r2SCAN+rVV10 gives MgRb₂GeTe₄ in #15 a bulk modulus B_0 of 19 GPa.

r2SCAN+U predicts that 3R delafossite CuYO₂ (temperature: 300) has a largest principal value of the r2SCAN+U BTE lattice thermal conductivity tensor at room temperature of 25.34 W m⁻¹ K⁻¹, a κ_l,avg (300 K, isotopically pure, BTE, r²SCAN+U) of 21.95 W m⁻¹ K⁻¹, a relative weight of four-phonon processes in the scattering of heat-conducting phonons at room temperature (r2SCAN+U Boltzmann transport) of 13.5 %, a MFP above which phonons contribute half of κ_L at room temperature from the Boltzmann transport equation with r²SCAN+U of 133.1 nm and a lattice thermal conductivity along the c axis at room temperature (BTE, r2SCAN+U) of 25.34 W m⁻¹ K⁻¹.

r2SCAN predicts that LuGd₃Ge₄O₁₄ in #166 has a cell volume per atom of 11.2 A^3/atom.

r2SCAN+rVV10 gives InSi₂P in #63 a theoretical minimum direct energy gap of 0.97 eV.

r2SCAN gives an Au₃Ag₂Rb(30-31) slab in #191 a specific surface energy of 0.63 J/m2.

HSE06 gives Ba3In2O6 in I4/mmm a theoretical minimum direct energy gap of 2.89 eV, a mass per unit volume of 6.44 g cm⁻³ and an E_hull (compound itself excluded from the hull) of -7 meV per atom.

r2SCAN gives ilmenite-type ZnSiO3 in R-3 a static dielectric constant of 12.5.

HSEsol gives Sn₂Ba₆NBr in #14 a theoretical minimum direct energy gap of 0.91 eV, a mass per unit volume of 5.07 g cm⁻³ and an E_hull (compound itself excluded from the hull) of 9 meV per atom.

r2SCAN gives Au₅Si₃ in #65 a net spin moment of 0.00 μ_B/atom.

r2SCAN+U predicts that Mn5Ti3Ge2O20 in P2/m has a mass per unit volume of 5.07 g cm⁻³ and an E_hull (compound itself excluded from the hull) of 9 meV per atom.

r2SCAN gives GaLiRb₂F₆ in #225 a formation energy per atom of -3.09 eV/atom.

phonons alone in r2SCAN, at 300 K predicts that BiSc₂Se in #194 has a r2SCAN electron mean free path at room temperature of 3.9 nm.

r2SCAN with the coupling to phonons predicts that Nb₃C₂Se in #194 has a linear specific heat coefficient at the r2SCAN level of 7.07 mJ/(mol K²).

r2SCAN gives GaYLuSbO₇ in #15 a net spin moment of 0.00 μ_B/atom.

r2SCAN gives Re2IrAl2 in I4/mmm a mass per unit volume of 14.83 g cm⁻³, an E_hull (compound itself excluded from the hull) of -4 meV per atom, a cohesive energy (E_coh) of 6.48 eV/atom and a DOS(E_F) of 0.35 per eV per atom.

r2SCAN+rVV10 gives an AlScMg₁₂Li₂O₁₆(110) slab in #47 a specific surface energy of 1.24 J/m2.